Simulation summary

aluminum vacancy with 3 incorporated hydrogen atoms near the interface of amorphous Al2O3 on amorphous InGaZnO4, 1.8 Å into the a-Al2O3 from interface 1 by r²SCAN (remark: one site in one model; includes a wider rearrangement of the stack; not checked against measurements) → H binding energy, positive when bound, referenced to 3 separate H_i 5.2 Å into a-Al2O3, E_F at mid-gap of a-InGaZnO4 3.28 eV, binding energy (positive if bound) relative to 3 separate atoms of interstitial H 5.2 Å into the amorphous Al2O3, Fermi level at the CBM of amorphous InGaZnO4 3.28 eV